Within HSE06@PBE, Li8SiO6 [P63cm] (+3% shear strain between [11-20] and [1-100]) is found to have a computed lowest direct bandgap of 6.312 eV. Within DFT-HSE06, PZT 50/50 [Pmm2, No. 25] (+0.5% biaxial strain parallel to (001)) is found to have a computed lowest direct bandgap of 3.616 eV. Within DFT-HSE06, a sheet of GeSSe is found to have a computed lowest direct bandgap of 1.418 eV. Within HSE06@PBE, ordered Zr0.5Hf0.5O2 [Cmmm, No. 65] is found to have a computed lowest direct bandgap of 5.644 eV. Within DFT-HSE06, Zn2Al2O5 [P63/mmc] (at 8 GPa) is found to have a computed lowest direct bandgap of 4.052 eV. Within GW (G0W0@PBE), TiNiSi [F-43m] (-3.6% biaxial strain in the (110) plane, other dimensions held) is found to have a computed lowest direct bandgap of 1.921 eV. Within PBE0@PBE, an ultrathin sheet of ordered Sb2Se0.5Te2.5 is found to have a computed lowest direct bandgap of 1.809 eV. GeCSi2O8 [P3, No. 143] (at p = 5 GPa) was studied in DFT-PBE, where its computed lowest direct bandgap equals 4.401 eV.